Q: What does PBE0-D3(BJ)//ωB97X-D3(BJ) give for the product complex of the gas-phase reaction Hf(CH3)2Cp2 + SiH(OSiH3)3 → HfH(CH3)Cp2 + Si(CH3)(OSiH3)3 (singlet; second reactant: a molecular model of a hydride; surface modeled: silica) (remark: not checked against measurements)?
A: The 298 K enthalpy referenced to the isolated reactants is -65.4 kJ/mol.

Q: What does ωB97M-V//ωB97X-D3(BJ) give for an intermediate of the gas-phase ligand exchange ZnCl2 + Al(CH3)3 → Zn(CH3)Cl + Al(CH3)2Cl (singlet, with both the old and the new bonds) (remark: not checked against measurements)?
A: The 298 K enthalpy referenced to the isolated reactants is -94.7 kJ/mol.

Q: What does PW6B95-D3(BJ)//ωB97X-D3(BJ) give for the reactant complex of the gas-phase ligand exchange Ni(CH2CHCH2)Cp + Zn(C2H5)2 → Ni(C2H5)Cp + Zn(CH2CHCH2)(C2H5) (S = 0) (remark: not checked against measurements)?
A: The 298 K enthalpy referenced to the isolated reactants is -26.0 kJ/mol.

Q: What does r2SCAN-D4//ωB97X-D3(BJ) give for the post-reaction complex for the gas-phase ligand metathesis BBr3 + AlCl3 → BBr2Cl + AlBrCl2 (S = 0) (remark: not checked against measurements)?
A: The 298 K enthalpy referenced to the isolated reactants is -41.4 kJ/mol.

Q: What does r2SCAN-D4//ωB97X-D3(BJ) give for the prereaction complex for the insertion MoF5(g) + SiCl2(g) → Mo(SiCl2F)F4(g) (spin multiplicity 2) (remark: not checked against measurements)?
A: The 298 K enthalpy referenced to the isolated reactants is -96.4 kJ/mol.

Q: What does r2SCAN-D4//ωB97X-D3(BJ) give for the prereaction complex for the insertion IrF6(g) + SiCl2(g) → Ir(SiCl2F)F5(g) (spin multiplicity 4) (remark: not checked against measurements; strong spin-orbit coupling is left out)?
A: The 298 K enthalpy referenced to the isolated reactants is -185.8 kJ/mol.

Task: estimate the r2SCAN-D4//ωB97X-D3(BJ) result for the reactant complex of the gas-phase reaction Hf(CH3O)3Cp + Si(OH)2(OSiH3)2 → Hf(OSi(OH)(OSiH3)2)(CH3O)3 + CpH (singlet; second reactant: a molecular model of a geminal silanol; surface modeled: silica) (remark: not checked against measurements).
Answer: 298 K enthalpy referenced to the isolated reactants -63.3 kJ/mol

Q: What does r2SCAN-D4//ωB97X-D3(BJ) give for the reactant complex of the gas-phase reaction Si(CH3)3(NHSi(CH3)3) + Si(OH)(OSiH3)3 → Si(CH3)3(OSi(OSiH3)3) + Si(CH3)3(NH2) (singlet; second reactant: a molecular model of a lone silanol; surface modeled: silica) (remark: not checked against measurements)?
A: The 298 K enthalpy referenced to the isolated reactants is -44.8 kJ/mol.

Q: What does PW6B95-D3(BJ)//ωB97X-D3(BJ) give for the reactant complex of the gas-phase protolysis Si(CH3)3(N(CH3)2) + HCOOH → Si(CH3)2(N(CH3)2)(OCHO) + CH4 (S = 0) (remark: not checked against measurements)?
A: The 298 K enthalpy referenced to the isolated reactants is -44.3 kJ/mol.

Task: estimate the r2SCAN-D4//ωB97X-D3(BJ) result for the product complex of the gas-phase ligand exchange Pt(acac)2 + SiH2Cl2 → Pt(acac)Cl + SiH2ClOC(CH3)(CHC(CH3)(O)) (singlet; acac: acetylacetonate) (remark: not checked against measurements).
Answer: 298 K enthalpy referenced to the isolated reactants -21.6 kJ/mol

Q: What does PW6B95-D3(BJ)//ωB97X-D3(BJ) give for the post-reaction complex for the gas-phase ligand metathesis Hf(CH3O)4 + Si2H6 → HfH(CH3O)3 + CH3OSiH2SiH3 (S = 0) (remark: not checked against measurements)?
A: The 298 K enthalpy referenced to the isolated reactants is 20.4 kJ/mol.

Q: What does ωB97M-V//ωB97X-D3(BJ) give for an intermediate of the gas-phase ligand exchange Al(N(CH3)2)3 + AlH3 → AlH(N(CH3)2)2 + AlH2(N(CH3)2) (on the singlet surface, new bonds made with the old ones still present) (remark: not checked against measurements)?
A: The 298 K enthalpy referenced to the isolated reactants is -170.2 kJ/mol.

Q: What does ωB97M-V//ωB97X-D3(BJ) give for the post-reaction complex for the gas-phase ligand metathesis WOCl4 + Al(CH3)3 → WO(CH3)Cl3 + Al(CH3)2Cl (S = 0) (remark: not checked against measurements)?
A: The 298 K enthalpy referenced to the isolated reactants is -150.1 kJ/mol.

Q: What does PBE0-D3(BJ)//ωB97X-D3(BJ) give for the product complex of the gas-phase protolysis Ni(CH2CHCH2)Cp + HCOOH → Ni(HCOO)Cp + CH3CHCH2 (singlet) (remark: not checked against measurements)?
A: The 298 K enthalpy referenced to the isolated reactants is -53.1 kJ/mol.

Q: What does r2SCAN-D4//ωB97X-D3(BJ) give for the reactant complex of the gas-phase oxidative addition RhCp(CO) + HI → RhHCpI(CO) (S = 0) (remark: not checked against measurements)?
A: The 298 K enthalpy referenced to the isolated reactants is -105.2 kJ/mol.

Task: estimate the ωB97M-V//ωB97X-D3(BJ) result for the product complex of the gas-phase ligand exchange Rh(CH2CHCH2)3 + BH3 → RhH(CH2CHCH2)2 + BH2CH2CHCH2 (singlet) (remark: not checked against measurements).
Answer: 298 K enthalpy referenced to the isolated reactants -106.6 kJ/mol

Q: What does PBE0-D3(BJ)//ωB97X-D3(BJ) give for the pre-reactive complex for the oxidative addition reaction W(CO)5 + CH3CH2I → W(C2H5)I(CO)5 in the gas phase (S = 0) (remark: not checked against measurements)?
A: The 298 K enthalpy referenced to the isolated reactants is -110.6 kJ/mol.

Task: estimate the r2SCAN-D4//ωB97X-D3(BJ) result for the pre-reaction complex of the gas-phase protolysis TiBr4 + (CH3)3CNH2 → Ti((CH3)3CNH)Br3 + HBr (S = 0) (remark: not checked against measurements).
Answer: 298 K enthalpy referenced to the isolated reactants -54.7 kJ/mol

Task: estimate the r2SCAN-D4//ωB97X-D3(BJ) result for an intermediate of the gas-phase ligand exchange RhCl3 + AlI3 → RhCl2I + AlClI2 (singlet, with both the old and the new bonds) (remark: not checked against measurements; a ground state's spin is unsure).
Answer: 298 K enthalpy referenced to the isolated reactants -219.7 kJ/mol

Task: estimate the PBE0-D3(BJ)//ωB97X-D3(BJ) result for the product complex of the gas-phase ligand exchange TaCl5 + AlI3 → TaCl4I + AlClI2 (singlet) (remark: not checked against measurements).
Answer: 298 K enthalpy referenced to the isolated reactants -89.3 kJ/mol

Task: estimate the PW6B95-D3(BJ)//ωB97X-D3(BJ) result for the reactant complex for Al(CH3)3 + Si(OH)(CH3)(OSiH3)2 → Al(OSi(CH3)(OSiH3)2)(CH3)2 + CH4 in the gas phase (singlet; second reactant: a molecular model of a silanol beside a methyl; surface modeled: a low-k organosilicate) (remark: not checked against measurements).
Answer: 298 K enthalpy referenced to the isolated reactants -79.4 kJ/mol

Task: estimate the PW6B95-D3(BJ)//ωB97X-D3(BJ) result for the post-reaction complex for the gas-phase ligand metathesis RuOF4 + AlCl3 → RuOClF3 + AlCl2F (S = 0) (remark: not checked against measurements).
Answer: 298 K enthalpy referenced to the isolated reactants -169.6 kJ/mol

Task: estimate the r2SCAN-D4//ωB97X-D3(BJ) result for the association complex formed by WOCl4 and BH3 in the gas phase before they exchange ligands to yield WH(O)Cl3 and BH2Cl (S = 0) (remark: not checked against measurements).
Answer: 298 K enthalpy referenced to the isolated reactants -66.5 kJ/mol

Q: What does PBE0-D3(BJ)//ωB97X-D3(BJ) give for the reactant complex of the gas-phase abstraction Rh(acac)3 + OH → Rh(CH3C(O)CHC(CH2)O)(acac)2 + H2O (doublet; acac: acetylacetonate) (remark: not checked against measurements)?
A: The 298 K enthalpy referenced to the isolated reactants is -45.2 kJ/mol.